Simulation summary

Formula; System; Method; Remark; Result
elementary step SiHCl3* → SiHCl2* + Cl* on the Si termination of tetragonal MoSi2(112) at 12.1 nm⁻² O precoverage; 1.24 nm² cell; r2SCAN+rVV10//rev-vdW-DF2; "the same calculation in rev-vdW-DF2 missed its lab check on clean surfaces' barriers; the surface itself rearranges; the layer has a lower arrangement that the search missed; may include a further rebuilding of the surface; the barrier may be too low, as DFT didn't follow the whole path"; "barrier height from the adsorbed reactant to the transition state 1.39 eV; reverse Ea relative to isolated adsorbed products 1.45 eV"
intermediate in the aqueous oxidation of the Ge-Si bond of GeH(SiH3)2-SiH3 (a cluster model of SiGe) by ClO⁻; "3 further explicit waters, etchant at 1 mol/L, multistep oxidation; at this point: with the bond whole"; B3LYP-D4/C-PCM; -; r(Ge–Si_leaving) 2.424 Å